## Mg3Ge (Fm-3m, No. 225), wavelength: 250, thickness: 10
PBEsol results
CIELAB chroma: 4
solar absorption efficiency of a flat surface: 19 %
luminous transmittance T_lum at a film thickness of 10 nm: 12 %
energy width of the hyperbolic regime: 0.00 eV

## Hg2CaCl6 (C2/m, No. 12)
r2SCAN results
electronic part of the relative permittivity at the r²SCAN level: 3.21

## HfBr3 (P63/mcm)
r2SCAN+rVV10 results
ρ: 5.82 g/cm³

## In4Pt3 (P4/mmm, No. 123)
r2SCAN results
ρ: 12.69 g/cm³
formation energy with respect to competing phases: 123 meV per atom
crystal binding energy relative to isolated atoms: 4.30 eV per atom
electronic DOS g(EF): 0.36 per eV per atom

## SnNb2TaH (Ama2, No. 40)
r2SCAN results
formation energy: -0.26 eV per atom

## FeTaP (F-43m, No. 216)
r2SCAN results
mean atomic volume: 14.1 Å³ per atom

## GaSi2P (R3m, No. 160)
G0W0 with the Wannier-Mott model (from r2SCAN) results
remark: estimated for the indirect exciton, with the direct one at 2.11 eV, and with the binding by the Wannier-Mott model
calculated Eg^opt (G0W0+BSE): 1.64 eV

## gamma-sodium molybdate
r2SCAN results
static dielectric constant ε0: 7.5
expt.: Na2MoO4 (α, Fd-3m): static permittivity = 4.1 (ceramic, at 13.394 GHz, sintered at 660 °C)